{"compound": "YGa2", "space_group": "Fd-3m, cubic", "method": "BEEF-vdW", "average DOS within approximately ±0.4 eV of the Fermi level [states/eV per atom]": 0.464}
{"compound": "Sn6TeSe", "space_group": "Pmmm, orthorhombic", "system": "SL with (m, n) = (1, 1)", "method": "rMS-RPBEl", "remark": "doubtful", "average DOS within approximately ±0.4 eV of the Fermi level [states/eV per atom]": 0.457}
{"compound": "RuO2", "space_group": "P42/mnm", "method": "SCAN+rVV10", "average DOS within approximately ±0.4 eV of the Fermi level [states/eV per atom]": 0.577}
{"compound": "BaSrAu2P2", "space_group": "Pmm2, orthorhombic", "system": "SL with (m, n) = (2, 2)", "method": "HSE12s", "average DOS within approximately ±0.4 eV of the Fermi level [states/eV per atom]": 0.137}
{"compound": "MnCu4ZnGa2", "space_group": "P4/mmm, tetragonal", "method": "DFT-r2SCAN", "average DOS within approximately ±0.4 eV of the Fermi level [states/eV per atom]": 0.304, "spin polarization ratio near the Fermi energy [%]": -14.14, "maximum atom-resolved spin moment [Bohr magnetons]": 3.691}
{"compound": "CuNi", "space_group": "P-6m2, hexagonal", "system": "SL with (m, n) = (1, 1)", "method": "DFT-HSE06", "average DOS within approximately ±0.4 eV of the Fermi level [states/eV per atom]": 0.454}
{"compound": "RhIn2", "space_group": "Fm-3m, cubic", "method": "BLYP", "average DOS within approximately ±0.4 eV of the Fermi level [states/eV per atom]": 0.503}
{"compound": "Fe4CoIr7", "space_group": "Cmmm, orthorhombic", "method": "HSEsol", "remark": "not the ground state", "average DOS within approximately ±0.4 eV of the Fermi level [states/eV per atom]": 0.594, "spin polarization ratio near the Fermi energy [%]": -4.89, "maximum atom-resolved spin moment [Bohr magnetons]": 3.377}
{"compound": "Ta2NiRh", "space_group": "P2/m", "system": "2 + 2 superlattice", "method": "r2SCAN+rVV10", "average DOS within approximately ±0.4 eV of the Fermi level [states/eV per atom]": 0.870}
{"compound": "NbMo2", "space_group": "P-3m1", "method": "rev-vdW-DF2", "average DOS within approximately ±0.4 eV of the Fermi level [states/eV per atom]": 0.554}
{"compound": "Nb2Ni3", "space_group": "P4/nmm", "method": "DFT-r2SCAN", "average DOS within approximately ±0.4 eV of the Fermi level [states/eV per atom]": 0.608}
{"compound": "Ba2SnPbO6", "space_group": "P4/mmm", "system": "1 + 1 superlattice", "method": "DFT-r2SCAN", "average DOS within approximately ±0.4 eV of the Fermi level [states/eV per atom]": 0.226}
{"compound": "NiPt2Zn", "space_group": "P4/mmm", "method": "r2SCAN+SOC", "remark": "doubtful: the cells may be in different spin or electronic states, so their differences needn't come from the stated change", "average DOS within approximately ±0.4 eV of the Fermi level [states/eV per atom]": 0.886}
{"compound": "Cu6InSn", "space_group": "P4/mmm", "system": "1 + 1 superlattice", "method": "DFT-PBEsol", "average DOS within approximately ±0.4 eV of the Fermi level [states/eV per atom]": 0.279}
{"compound": "Mg5Cd5Y2", "space_group": "Pmma, orthorhombic", "system": "SL with (m, n) = (2, 2)", "method": "DFT-r2SCAN", "average DOS within approximately ±0.4 eV of the Fermi level [states/eV per atom]": 0.476}
{"compound": "HfPd2Cu", "space_group": "P4/mmm, tetragonal", "method": "DFT-r2SCAN", "average DOS within approximately ±0.4 eV of the Fermi level [states/eV per atom]": 0.773}
{"compound": "simple hexagonal tin", "method": "DFT-PBEsol", "average DOS within approximately ±0.4 eV of the Fermi level [states/eV per atom]": 0.479}
{"compound": "Rh2PtAl4", "space_group": "R-3m, rhombohedral", "method": "DFT (LDA)", "average DOS within approximately ±0.4 eV of the Fermi level [states/eV per atom]": 0.281}
{"compound": "Co2GaGe", "space_group": "Fm-3m, cubic", "method": "WC", "average DOS within approximately ±0.4 eV of the Fermi level [states/eV per atom]": 0.525, "spin polarization ratio near the Fermi energy [%]": 11.71, "maximum atom-resolved spin moment [Bohr magnetons]": 0.630}
{"compound": "Ti2SeS", "space_group": "P-3m1, trigonal", "system": "SL with (m, n) = (2, 2)", "method": "DFT-r2SCAN", "average DOS within approximately ±0.4 eV of the Fermi level [states/eV per atom]": 0.655}
{"compound": "AgCuAuI2Br2", "space_group": "P-4, tetragonal", "system": "SL with (m, n) = (2, 2)", "method": "vdW-DF3-opt2", "average DOS within approximately ±0.4 eV of the Fermi level [states/eV per atom]": 0.813}
{"compound": "Co2AgAl", "space_group": "P4/mmm, tetragonal", "method": "DFT-r2SCAN", "remark": "doubtful: it relaxed to a cell whose proportions differ from the given one's by over 8%", "average DOS within approximately ±0.4 eV of the Fermi level [states/eV per atom]": 0.579, "spin polarization ratio near the Fermi energy [%]": -46.39, "maximum atom-resolved spin moment [Bohr magnetons]": 1.750, "element-resolved orbital moment for the most magnetic element [Bohr magnetons]": 0.079}
{"compound": "Zr4Pt4SiGe3", "space_group": "Pm", "method": "DFT (LDA)", "average DOS within approximately ±0.4 eV of the Fermi level [states/eV per atom]": 0.297}
{"compound": "AgHgGa2O4", "space_group": "P-6m2, hexagonal", "method": "DFT-PBEsol", "average DOS within approximately ±0.4 eV of the Fermi level [states/eV per atom]": 0.282}
{"compound": "NbNi3", "space_group": "P63/mmc, hexagonal", "method": "WC", "average DOS within approximately ±0.4 eV of the Fermi level [states/eV per atom]": 0.607}
{"compound": "Ti2NbMo3", "space_group": "C2/m", "method": "WC", "average DOS within approximately ±0.4 eV of the Fermi level [states/eV per atom]": 1.147}
{"compound": "V4PdIn", "space_group": "Cmmm", "method": "DFT-PBEsol", "average DOS within approximately ±0.4 eV of the Fermi level [states/eV per atom]": 0.932}
{"compound": "Cu2SnSTe2", "space_group": "Imm2, orthorhombic", "method": "r2SCAN+SOC", "average DOS within approximately ±0.4 eV of the Fermi level [states/eV per atom]": 0.227}
{"compound": "PtSn4-type IrSn4", "method": "mBEEF", "average DOS within approximately ±0.4 eV of the Fermi level [states/eV per atom]": 0.331}
{"compound": "TaTe2 (tantalum ditelluride)", "space_group": "P-6m2, hexagonal", "method": "HSEsol", "average DOS within approximately ±0.4 eV of the Fermi level [states/eV per atom]": 0.615}
{"compound": "Ir2Rh4Al3Ga3", "space_group": "Pmmm, orthorhombic", "system": "SL with (m, n) = (1, 1)", "method": "r2SCAN-L", "average DOS within approximately ±0.4 eV of the Fermi level [states/eV per atom]": 0.368}
{"compound": "Hf2ZrTaW4Si4", "space_group": "Amm2", "system": "1 + 1 superlattice", "method": "r2SCAN+SOC", "average DOS within approximately ±0.4 eV of the Fermi level [states/eV per atom]": 0.588}